First-principles data

Q: What does HSE06 give for a neutral V_O center (next to 2 Co and 1 Ni) in monoclinic Co3Ni2O8 [C2/m] (26 atoms per supercell)?
A: The net spin magnetic moment per cell is 8 μ_B and the maximum local spin moment is 1.818 μ_B.